Calculated properties

1. NiCu7 (C2/m), biaxially strained by +2.4% in the (001) plane: GFN1-xTB (tight binding) volume 14.0 Å³ per atom
2. CdI2-type PtSe2, at 2 GPa: rev-vdW-DF2 density of states within about 0.2 eV of the Fermi level 0.242 states/eV per atom